With rev-vdW-DF2//r2SCAN+rVV10, we obtain for the reaction [C2H5O]* + Hf(NMe2)4 → NMe2* + [C2H5O]Hf(NMe2)3 (Hf(NMe2)4 = tetrakis(dimethylamido)hafnium) at a full inhibitor layer of ethanol (bound by EtOH → C2H5O* + ½ H2; 6.7 per nm²), less one molecule per cell, on bare W(110) surface (1.48 nm² cell) (remark: not checked against measurements; from a constrained structure, not a true saddle; the reference layer relaxed to a lower form) an apparent activation energy relative to the separated reactants of 3.14 eV.
Calculations on the reaction Ru(chd)(CO)3 → Ru(chd)(CO)3* (between the inhibitors; Ru(chd)(CO)3 = tricarbonyl(1,3-cyclohexadiene)ruthenium) at a full inhibitor layer of 3-hexyne (bound by hexyne → C6H9* + ½ H2; 3.2 per nm²), less one molecule per cell, on bare Ru(0001) (1.57 nm² cell, gas at 10 Pa) with transition-state theory on optB88-vdW//r2SCAN+rVV10 (remark: not checked against measurements; from a constrained structure, not a true saddle; other bonds change too; the inhibitors move aside, over an unknown barrier; the top may be a constrained point on the way into the layer; with estimated vibrations) yield a log10 of the back-reaction rate constant in s⁻¹ at 250 °C of -7.5.
Calculations on Pb on a lattice site in diamond-cubic Ge (#227) (with the pure elements as reservoirs) with rev-vdW-DF2 with HSE06 band edges (remark: an unsure finite-size correction; not checked against measurements) yield a formation energy with the Fermi level at midgap of 1.22 eV and an equilibrium charge state for a mid-gap Fermi level of 0.00 e.
With r2SCAN+rVV10, we obtain for a single Ir adatom on Ir(111) with Si in a quarter of its top layer (remark: the program warned about an electronic state; the added element's arrangement is assumed) a shortest interatomic distance to Si at the equilibrium adsorption site (lowest in energy) of 2.22 Å, a height h at the preferred adsorption site, above the top atom of the clean surface of 1.43 Å, a Bader charge at the preferred adsorption site of -0.67 e and an absolute Hirshfeld spin moment of the adatom at its most stable site of 0.39 μ_B.
Calculations on an Na atom inserted into amorphous ZrSiO4 (Fermi level at mid-gap) with r2SCAN+rVV10 on r2SCAN geometries (remark: not checked against measurements; a learned potential made the glass) yield a thermodynamically stable charge state of 1 e.
Calculations on the band of the Si-O stretch of OH bonded to Si (mixed with the motion of the slab's own bonds; bend of OH bonded to Si; one mode per cell) at the reacting site after the step O-H* + SiHCl3 → O-SiHCl2* + HCl on a-SiO2 (4.1 OH/nm²) (1.5 nm² cell) with rev-vdW-DF2 (remark: not checked against measurements; one small patch, and a learned potential made the glass; the product may have lower forms; less sure, as it couples to atoms that were held) yield an IR intensity per cell from the dynamic dipole normal to the surface of 1.7 km/mol.
With r2SCAN+rVV10, we obtain for single Li atom on suspended h-BN monolayer with a tetravacancy centred on one N whose 6 edge atoms are substituted by O (where it lands) a Bader partial charge of lithium of 0.91 e, a Hirshfeld magnetic moment of Li of 0.22 μ_B, a net spin moment of 1 μ_B and a r_min(Li–O) of 1.97 Å.
Calculations on the etch step (*Si)GeHCl2 → *SiCl + GeHCl(g) (GeHCl leaving) on H-terminated Si(111) with one H per top-layer Si atom (1.15 nm² cell) with transition-state theory on rev-vdW-DF2//r2SCAN+rVV10 (remark: r2SCAN+rVV10 missed its lab check on barriers; the products lie above the transition state) yield a base-10 logarithm of the rate constant over the barrier, in s⁻¹, at 25 °C of -5.9, a base-10 logarithm of the rate constant over the barrier, in s⁻¹, at 250 °C of 2.2 and a base-10 logarithm of the rate constant over the barrier, in s⁻¹, at 600 °C of 6.5.
Calculations on the reaction HfCpCl3 → Hf(C5H5)Cl2* + Cl* (HfCpCl3 = trichloro(cyclopentadienyl)hafnium) on hydroxylated monoclinic ZrO2(-111) with 4.5 bridging OH nm⁻² (1.33 nm² cell) with r2SCAN+rVV10 (remark: not checked against measurements) yield a ΔE_r for forming the adsorbed products from the non-interacting reactants of -3.20 eV.
Calculations on PtPb4 (#125) with r²SCAN yield a lattice parameter a of 6.750 Å and a lattice constant c of 6.058 Å. Measurements on it find a = 6.65, c = 5.97 Å (D1d).
With r²SCAN, we obtain for a vacancy of Hf next to a vacancy of O in monoclinic HfO2 (P21/c) (in its lowest form at each charge) (remark: not checked against measurements) a lowest diagonal component of the elastic dipole tensor in its principal axes, for charge state -2 and a Fermi level at the valence band edge (positive if it swells the crystal) of 1.1 eV, a second-largest principal value of the elastic dipole tensor P_ij at q = -2 with the Fermi level at the valence band edge (positive sign for expansion) of 3.1 eV and an elastic dipole tensor, max. principal value (q = -2, E_F at VBM, > 0 for expansion) of 10.8 eV.
Calculations on an In atom (bonded to 5 O; 3.98 Å from the defect) (the higher in coupling of 2 such) at an O vacancy holding two H (charge 0; as two H on metals; the missing O was bonded to 3 In; nearest metals In at 2.0 Å, In at 2.4 Å, In at 2.5 Å, In at 2.6 Å and In at 3.1 Å) in amorphous phase of In-Ga-Zn-O with 5:1:6 cation stoichiometry with LAK on r2SCAN geometries (remark: such values missed their lab check, which had only other elements; a learned potential made the glass; includes a lasting rearrangement of the glass) yield a C_Q(¹¹⁵In) of 129 MHz.
With a collision-limit estimate on ωB97M-V//PBE0-D3(BJ), we obtain for the gas-phase reaction Ru(C5Me5)2 → Ru(C5Me5) + C5Me5 (remark: not checked against measurements) a log10 of the upper limit to the high-pressure-limit rate constant (s⁻¹) at 200 °C of -41.3, a log10 of the upper limit to the high-pressure-limit rate constant (s⁻¹) at 300 °C of -29.9 and a log10 of the upper limit to the high-pressure-limit rate constant (s⁻¹) at 400 °C of -21.9.
With HSE06 (relaxed in HSE06) + transition-state theory with r2SCAN prefactors, we obtain for an O vacancy in amorphous In-Ga-Zn oxide (In:Ga:Zn = 1:2:1) (171-atom sample no. 7) (remark: a learned potential made the glass; not checked against measurements) a log10 D (cm²/s) at 100 °C, E_F at the CBM, with trapping in charge state 0 of -25.8, a log10 D (cm²/s) at 200 °C, E_F at the CBM, with trapping in charge state 0 of -20.7, a log10 D (cm²/s) at 300 °C, E_F at the CBM, with trapping in charge state 0 of -17.4 and a log10 D (cm²/s) at 400 °C, E_F at the CBM, with trapping in charge state 0 of -15.1.
Calculations on F-adsorbed cubic TaN(100) (θ = 20.8 F/nm², initially adsorbate-free surface) (0.77 nm² cell) with r2SCAN+rVV10 (remark: a rebuilt layer, which a real surface needn't reach; from a provisional projection; r2SCAN+rVV10's magnetism here may be an artefact; the slab may be too thin; the starting surface has a lower form) yield a ⟨ICOHP⟩ of intact Ta–N back bonds, before modification, surface Ta sites taking up 1 added F of -3.91 eV and a back-bond strength as mean ICOHP after modification, intact Ta–N bonds of surface Ta bonded to 1 added F of -4.06 eV.
With r²SCAN, we obtain for an O atom (bonded to 1 In, 1 Ga and 2 Zn; 2.80 Å from the defect) at an O vacancy holding two H (charge +2; as one H on metal and a hydroxyl; the missing O was bonded to 2 In, 1 Ga and 1 Zn; nearest metals In at 2.0 Å, Zn at 2.1 Å, Ga at 2.3 Å, In at 2.8 Å and Zn at 3.2 Å) in amorphous InGaZnO4 (remark: not checked against measurements; a learned potential made the glass; without the cell's charged background, about 0.2 eV higher per unit of positive charge; with the core hole its sign may differ) a ΔE_B(O 1s, initial state) with respect to the pristine-film O average of 0.51 eV and an initial-state O 1s core-level binding energy shift relative to the same atom in the defect-free structure of 0.50 eV.
With ωB97M-V//ωB97X-D3(BJ), we obtain for the dipolar dissociation (DD) channel e⁻ + CO(OH)2 → O⁻ + [C(OH)2]⁺ + e⁻ (gas phase) (parent molecule: carbonic acid) (remark: not checked against measurements) a 0 K thermochemical limit for the reaction of 14.25 eV.
With scalar-relativistic r2SCAN, we obtain for an isolated pair of neutral Na and Cl atoms (lowest electronic state found) an excitation energy from the lowest to the next electron configuration found at 0.125 Å of 0.53 eV, an excitation energy from the lowest to the next electron configuration found at 0.25 Å of 0.71 eV, an excitation energy from the lowest to the next electron configuration found at 0.3 Å of 0.05 eV, an excitation energy from the lowest to the next electron configuration found at 0.4 Å of 0.22 eV and an excitation energy from the lowest to the next electron configuration found at 0.45 Å of 0.44 eV.
With PBEsol, we obtain for an interstitial O segregant at a Σ9 symmetric tilt grain boundary in BCC Mo (boundary plane (114), tilt axis [1-10]) (one O atom per 0.21 nm² of boundary, pulled along its normal at 0 K with the lateral lattice held, 36-site bicrystal 4.5 Å across at its narrowest with boundaries 14 Å apart, strain counted from the clean bicrystal's length, tension positive) a normal stress σ at a strain of 12% of 22.4 GPa.
Calculations on an In atom (neighbours O at 2.07, 2.12, 2.24, 2.29, 2.29 and 2.42 Å; nearest metal Zn at 3.14 Å; 4.12 Å from the defect) at an O vacancy (charge +1; the missing O was bonded to 1 In and 2 Zn; nearest metals Zn at 1.8 Å, In at 2.0 Å, Zn at 2.3 Å, Zn at 3.4 Å and Zn at 3.5 Å) in amorphous In-Zn mixed oxide with a molar In-to-Zn ratio of 1:1 with LAK on r2SCAN geometries (remark: a learned potential made the glass; this form is never the stable one in HSE06) yield a l = 0 component of the spin population in the atom's PAW augmentation sphere of 0.001 electrons, a p contribution to the atom's net spin in its projector augmented-wave (PAW) sphere of 0.001 electrons and a d spin density integrated over the atom's PAW sphere of 0.001 electrons.
With r²SCAN, we obtain for an O atom (bonded to 3 In; 2.63 Å from the defect) at interstitial H (charge -1; as H on metal; nearest metals In at 1.9 Å, In at 2.1 Å, In at 3.0 Å, Zn at 3.3 Å and Ga at 3.6 Å) in amorphous In-Ga-Zn oxide (In:Ga:Zn = 4:2:3) (remark: not checked against measurements; a learned potential made the glass; usually not the lowest form at this charge; without the cell's charged background, about 0.2 eV higher per unit of positive charge; with the core hole its sign may differ) a ΔE_B(O 1s, initial state) with respect to the pristine-film O average of -0.67 eV and an initial-state O 1s core-level binding energy shift relative to the same atom in the defect-free structure of -0.39 eV.
With r2SCAN-D4/SMD//B3LYP-D4, we obtain for the aqueous cleavage of the Sb-O bond of Sb(OH)2-OSb(OH)2 (a cluster model of the native oxide of a III-V compound of Sb) by water (3 further explicit waters, in pure water, associative path) (remark: this method missed its lab check) a ΔG_RC relative to isolated reactants (T = 25 °C) of 7.7 kJ/mol, an activation free energy from the separated reactants to the first transition state (Sb–O bond formation) at 25 °C of 15.7 kJ/mol, a Gibbs free energy of the first intermediate (adduct) relative to the separated reactants at 25 °C of 9.4 kJ/mol, a Gibbs free energy of the second intermediate (adduct) relative to the separated reactants at 25 °C of 51.2 kJ/mol, a Gibbs free energy of TS3 (2 H transfers) relative to the separated reactants at 25 °C of 51.0 kJ/mol and a ΔG(separated reactants → adduct IM3) at 25 °C of 14.3 kJ/mol.
Calculations on an O atom (bonded to 2 In and 1 Ga; 3.46 Å from the defect) at an O vacancy (charge 0; the missing O was bonded to 1 In and 2 Ga; nearest metals Ga at 1.6 Å, Ga at 1.9 Å, In at 2.0 Å, Ga at 3.2 Å and In at 3.2 Å) in amorphous In-Ga mixed oxide with a molar In-to-Ga ratio of 3:1 with r²SCAN (remark: such values missed their lab check; a learned potential made the glass) yield an oxygen-17 quadrupolar coupling C_Q of 4.83 MHz and an electric field gradient asymmetry parameter of 0.41.
Calculations on Fe incorporated on the Mo sublattice in molybdenite (MoS2) (#194) with r2SCAN+rVV10 yield a Bader charge on Fe for defect charge state q = +1 of 0.83 e, a Bader charge on Fe for defect charge state q = -1 of 0.97 e and a Bader charge on Fe for defect charge state q = -2 of 1.03 e.
Calculations on Bi incorporated on the Mg sublattice in periclase (MgO) (charge +1, no free-carrier scattering, 1e20 defects/cm³) with HSE06 (partly with r2SCAN force constants) + T-matrix and Boltzmann transport (remark: the same calculation in r2SCAN missed its lab check on dopants that give free carriers; the defect's scattering is probably a little low) yield a κ_L reduction at 300 K of 40 % and an increase in thermal resistivity at 300 K of 12 m K/kW.
With rev-vdW-DF2, we obtain for an adatom of Na on free-standing monolayer h-BN (remark: the conduction band edge is a weakly bound state; such values missed their lab check) a donor ionization energy (1+/0) of 2.49 eV.
Calculations on PtCl2(CO)* → PtCl2* + CO* on Si-terminated PtSi(011) (b < a < c) with RPBE//rev-vdW-DF2 (remark: this method puts whole depositions too far uphill) yield an energy of reaction with all species adsorbed separately of 0.45 eV.
Calculations on the band of the rock of CH3 bonded to Si (the higher in wavenumber of 2 such; 3 modes per cell) at the reacting site after the step O-H* + SiMe3(NMe2) → O-SiMe3* + HNMe2 on amorphous Al2O3 with 7.2 OH per nm² (1.1 nm² cell) with rev-vdW-DF2 (remark: not checked against measurements; one small patch, and a learned potential made the glass; the product may have lower forms) yield an IR intensity per cell from the dynamic dipole normal to the surface of 61 km/mol.
Calculations on interstitial O in wurtzite AlN (P63mc) (in its lowest form at each charge) with HSE06 (remark: not checked against measurements) yield a formation energy relative to the unstrained crystal at -1.5% hydrostatic volume strain, defect charge 0 of 187 meV, a formation energy relative to the unstrained crystal at +1.5% hydrostatic volume strain, defect charge 0 of -182 meV, an E_form(ε_biax = -2%) − E_form(ε_biax = 0), (001) plane, q = 0 of 167 meV, an E_form(ε_biax = +2%) − E_form(ε_biax = 0), (001) plane, q = 0 of -276 meV, a change in defect formation energy at -1% strain under uniaxial stress along [100] for charge state 0, most favorable orientation of 1 meV and a change in defect formation energy at +1% strain under uniaxial stress along [100] for charge state 0, most favorable orientation of -54 meV.
With r2SCAN+rVV10, we obtain for antipolar o-ZrO2 (Pbca) with 3.12% of cation sites occupied by In and 3.12% by Nb (stress-free, one quasi-random Zr30InNbO64 cell) an average effective coordination number of In of 6.8, an average bond length l_av of In of 2.209 Å, an average effective coordination number of Zr of 6.8, an average bond length l_av of Zr of 2.149 Å, an average effective coordination number of Nb of 6.6 and an average bond length l_av of Nb of 2.050 Å.
With HSE06, we obtain for tetragonal (P42/nmc) Hf0.5Zr0.5O2 with Fe on 6.25% of the cation sites and compensating vacancies on 1.56% of the O sites (stress-free, one quasi-random Hf15Zr15Fe2O63 cell) (remark: not checked against measurements; the tetragonal cell is distorted, and is tetragonal only on average; the cell is held, and may deform if free) an orientationally averaged ε_∞ of 4.56.
With scalar-relativistic r2SCAN, we obtain for an isolated neutral Si–La atom pair (lowest electronic state found, spin-unrestricted) a ⟨S²⟩(R = 1.2 Å) of 0.75, a ⟨S²⟩(R = 1.3 Å) of 0.75, a ⟨S²⟩(R = 1.4 Å) of 0.75, a ⟨S²⟩(R = 1.5 Å) of 0.75, a ⟨S²⟩(R = 1.6 Å) of 0.75 and a ⟨S²⟩(R = 1.8 Å) of 0.75.